C3SiTaTi7 [Cm], sheared by +3% between the [001] and [010] axes by PET-OMAD-S (machine-learned potential) => ΔE vs. the undeformed cell 0.240 meV/atom, shearing stress 0.256 GPa
Mg6N2PSb [P4/mmm], -2.4% uniaxial strain along [110] by PBEsol => ΔE vs. the undeformed cell 5.152 meV/atom, stress along the uniaxial loading direction (positive for tension) -4.523 GPa
BiTaTe4 [Pmn21], biaxially strained by +1.6% in the (001) plane by PBE+D3(BJ) => ΔE vs. the undeformed cell 2.630 meV/atom, avg. in-plane stress (+ = tension) 0.965 GPa
Pt3S5Se [P3m1], biaxially strained by +1.5% in the (0001) plane by rev-vdW-DF2 => ΔE vs. the undeformed cell 5.196 meV/atom, avg. in-plane stress (+ = tension) 2.979 GPa
CdLi2SiTe4 [I-4], sheared by +2.25% between the [100] and [001] axes by PBEsol (remark: doubtful: it includes the strain energy of another functional's geometry) => ΔE vs. the undeformed cell 0.714 meV/atom
NbO4W [Cmmm], +2.4% (001) biaxial strain, out-of-plane dimension fixed by PET-MAD-S 1.6 (machine-learned potential) => ΔE vs. the undeformed cell 25.17 meV/atom, avg. in-plane stress (+ = tension) 13.86 GPa
Al7PAs6 [Imm2], +1% biaxial strain in the (001) plane by LDA (remark: doubtful: it includes the strain energy of another functional's geometry) => ΔE vs. the undeformed cell 6.290 meV/atom
InAgTe2 [P-421m], +1.5% biaxial strain in the (100) plane by MACE-MPA-0 (machine-learned potential) => ΔE vs. the undeformed cell 1.707 meV/atom, avg. in-plane stress (+ = tension) 0.603 GPa
wurtzite GaAs [P63mc], -1% biaxial strain in the (10-10) plane by Tersoff (force field) => ΔE vs. the undeformed cell 1.979 meV/atom, avg. in-plane stress (+ = tension) -1.417 GPa
AgAlF5K [Pmmm], sheared by +3.38% between the [001] and [100] axes by PBE+D3 => ΔE vs. the undeformed cell 0.804 meV/atom, shearing stress 0.306 GPa
Ga3As2Sb [P3m1], +4.5% shear strain between [11-20] and [1-100] by SevenNet-0+D3(BJ) (machine-learned potential) => ΔE vs. the undeformed cell 3.407 meV/atom, shearing stress 0.980 GPa
AlGa2P3 [P3m1], uniaxial strain ∥ [0001]: -2% by GFN1-xTB (tight binding) => ΔE vs. the undeformed cell 3.236 meV/atom, stress along the uniaxial loading direction (positive for tension) -2.399 GPa
Co3Ni3Sn4TeS3 [Cm], -1.6% uniaxial strain along [010] by PET-OMAD-S (machine-learned potential) => ΔE vs. the undeformed cell 1.381 meV/atom, stress along the uniaxial loading direction (positive for tension) -1.770 GPa
O6Sr2TiZr [I4/m], biaxially strained by +3% in the (110) plane by PBE => ΔE vs. the undeformed cell 23.28 meV/atom, avg. in-plane stress (+ = tension) 9.037 GPa
Hf3Si3N8 [R3], +0.75% uniaxial strain along [0001] by PBE => ΔE vs. the undeformed cell 0.648 meV/atom, stress along the uniaxial loading direction (positive for tension) 2.419 GPa
Cd4STe7Zn4 [Cm], biaxially strained by +1% in the (100) plane by PBE => ΔE vs. the undeformed cell 1.148 meV/atom, avg. in-plane stress (+ = tension) 0.580 GPa
PtSiZr [Pnma], sheared by +0.75% between the [100] and [001] axes by PBE => ΔE vs. the undeformed cell 0.288 meV/atom, shearing stress 0.766 GPa
Br2Pb [Cmce], +3% (001) biaxial strain, out-of-plane dimension fixed by r2SCAN+rVV10 => ΔE vs. the undeformed cell 7.302 meV/atom, avg. in-plane stress (+ = tension) 1.072 GPa
Mg2Zn3O5 [Cm], -1.2% biaxial strain in the (001) plane by r2SCAN => ΔE vs. the undeformed cell 1.636 meV/atom, avg. in-plane stress (+ = tension) -1.762 GPa
MgCu2-type Fe2Y, biaxially strained by -4.5% in the (111) plane by PBE (remark: doubtful) => ΔE vs. the undeformed cell 40.87 meV/atom
C16 NiZr2, uniaxial strain ∥ [100]: -1.5% by PET-MAD-S 1.6 (machine-learned potential) => ΔE vs. the undeformed cell 0.354 meV/atom, stress along the uniaxial loading direction (positive for tension) -0.509 GPa
AlGa2N3 [Cm], -4.5% (100) biaxial strain, out-of-plane dimension fixed by PET-OMAD-S (machine-learned potential) => ΔE vs. the undeformed cell 67.53 meV/atom, avg. in-plane stress (+ = tension) -23.82 GPa
beta-NaFeO2-type MgN2Si, uniaxial strain ∥ [100]: -1% by SevenNet-0 (machine-learned potential) => ΔE vs. the undeformed cell 0.748 meV/atom, stress along the uniaxial loading direction (positive for tension) -2.193 GPa
orthorhombic NiGe [Pnma], +4.5% shear strain between [001] and [100] by SevenNet-0 (machine-learned potential) => ΔE vs. the undeformed cell 4.830 meV/atom, shearing stress 2.526 GPa
Nb2WMo [P2/m], -1.2% biaxial strain in the (100) plane by PET-OMat-S (machine-learned potential) => ΔE vs. the undeformed cell 3.186 meV/atom, avg. in-plane stress (+ = tension) -2.568 GPa
NbO7ScY2 [Cm], biaxially strained by +1.2% in the (010) plane by PET-OMAD-S (machine-learned potential) => ΔE vs. the undeformed cell 2.286 meV/atom, avg. in-plane stress (+ = tension) 1.953 GPa
ScAlIn2O6 [R3], -1.5% uniaxial strain along [0001] by PBEsol => ΔE vs. the undeformed cell 1.704 meV/atom, stress along the uniaxial loading direction (positive for tension) -2.946 GPa
C2SiSn [P63mc], -1.5% [0001] uniaxial strain, lateral dimensions fixed by PBEsol (remark: doubtful: it includes the strain energy of another functional's geometry) => ΔE vs. the undeformed cell 0.350 meV/atom
NbReS2Te2, two-dimensional crystal, biaxial in-plane strain ε = +1.2% by SevenNet-0 (machine-learned potential) => ΔE vs. the undeformed cell 2.127 meV/atom, mean in-plane stress (σxx + σyy)/2 (negative in compression) 0.816 N/m
NbO10Ta3 [Pmm2], +2% (100) biaxial strain, out-of-plane dimension fixed by PET-OMAD-S (machine-learned potential) => ΔE vs. the undeformed cell 14.56 meV/atom, avg. in-plane stress (+ = tension) 8.662 GPa
Mg4SSe3 [Pm-3m], sheared by +2.4% between the [001] and [110] axes by PBE => ΔE vs. the undeformed cell 1.628 meV/atom, shearing stress 1.080 GPa
CuAu-I ordered As2GaIn, +1.6% (001) biaxial strain, out-of-plane dimension fixed by r2SCAN => ΔE vs. the undeformed cell 5.525 meV/atom, avg. in-plane stress (+ = tension) 2.138 GPa